{"formula": "Sc5SnGe2", "sg": "#140", "xc": "DFT-r2SCAN", "cell volume per atom [Å^3/atom]": 21}
{"formula": "Li2YAtO6", "sg": "#148", "xc": "DFT-r2SCAN", "cell volume per atom [Å^3/atom]": 12}
{"formula": "Eu2F5", "sg": "C2/c", "xc": "DFT-r2SCAN", "cell volume per atom [Å^3/atom]": 14}
{"formula": "Ca4CuAg", "sg": "C2/c", "xc": "DFT-r2SCAN", "cell volume per atom [Å^3/atom]": 31}
{"formula": "MgPd3Al3", "sg": "#166", "xc": "DFT-r2SCAN", "cell volume per atom [Å^3/atom]": 16}
{"formula": "Cd3V4(PO4)6", "sg": "P-1", "xc": "r2SCAN+U", "cell volume per atom [Å^3/atom]": 12}
{"formula": "Y2PdIn8", "sg": "#123", "xc": "DFT-r2SCAN", "cell volume per atom [Å^3/atom]": 24}
{"formula": "MgHfPt2Bi2", "sg": "#122", "xc": "DFT-r2SCAN", "cell volume per atom [Å^3/atom]": 23}